Calculated properties

When IrPTe (P21/c) is calculated with r²SCAN, the hole eff. mass (directional harmonic avg.) is 0.344 m_e.

We ran r²SCAN on Cs₄SnPb₃Br₁₂ (I4/m) and found that its hole eff. mass (directional harmonic avg.) is 0.205 m_e and its energy of mixing ΔE_mix (reference states: CsPbBr₃ and CsSnBr₃, both in space group P4/mbm) is 1.126 meV per atom.

When Cd₃ZnS₃Te (Pm) is calculated with HLE17, the hole eff. mass (directional harmonic avg.) is 0.439 m_e.

We ran r²SCAN on La₂YAlO₆ (P2₁/c) and found that its hole eff. mass (directional harmonic avg.) is 1.546 m_e and its energy of mixing ΔE_mix (reference states: LaYO₃ and LaAlO₃, both in space group Pnma) is 67.07 meV per atom.

When MgBeSn₂As₄ (I4̄) is calculated with r2SCAN+D3(BJ), the hole eff. mass (directional harmonic avg.) is 0.183 m_e.

When Hg₂TeO₄ (P2/c) is calculated with r2SCAN+D3(BJ) (remark: doubtful), the hole eff. mass (directional harmonic avg.) is 0.742 m_e.

We ran TASK on a nanosheet of tin disulfide (R3̄m) (3 monolayers) and found that its hole eff. mass (directional harmonic avg.) is 0.604 m_e.

When YAgSSe (P2₁) is calculated with GGA-PBEsol, the hole eff. mass (directional harmonic avg.) is 0.487 m_e, the VRH shear modulus G is 30.55 GPa, the Hill Young's modulus E_H is 79.14 GPa, the Poisson's ratio (Voigt–Reuss–Hill average) is 0.295 and the speed of sound (longitudinal, polycrystalline) is 4.276 km s⁻¹.

We ran r2SCAN+SOC on NaBaAgSnSe₄ (I4̄) and found that its hole eff. mass (directional harmonic avg.) is 0.881 m_e.

When a sheet of CdI2-type SiS2 (P-3m1) (1 layer) is calculated with rVV10 (remark: doubtful: two programs disagree under rVV10), the hole eff. mass (directional harmonic avg.) is 0.347 m_e.

We ran GGA-PBEsol on CaAlSiN3 (P21) and found that its hole eff. mass (directional harmonic avg.) is 1.814 m_e, its VRH shear modulus G is 92.58 GPa, its Hill Young's modulus E_H is 236.1 GPa, its Poisson's ratio (Voigt–Reuss–Hill average) is 0.275 and its speed of sound (longitudinal, polycrystalline) is 9.584 km s⁻¹.

We ran rVV10 on a nanosheet of Al₂S₂Se (C2/m) (1L nanosheet) (remark: doubtful) and found that its hole eff. mass (directional harmonic avg.) is 0.425 m_e.